First-principles data

- Ga₂NbV₂ (001) surface (C2/m, No. 12), 9.7 Å thick film: PBEsol work function 3.62 eV